DFT results

Task: estimate the DFT-PBE result for the (110) surface of B2 CoTi [Pm-3m] (8.4 Å film).
Answer: surface energy 1.80 J/m²

Task: estimate the DFT-PBEsol result for MgVF5 [C2/c].
Answer: largest spin moment on one atom 1.813 μB